DFT results

r2SCAN+rVV10 gives one hydrogen atom on free-standing monolayer hexagonal BN with a Stone–Wales defect (inequivalent top and bottom sides of the relaxed defect, top assigned to one of them by convention) (remark: the atom heals the defect; the atom probably desorbs more easily than it passes) a zero-point correction to the barrier to pass through the sheet from where it lands (from above) of 0.04 eV.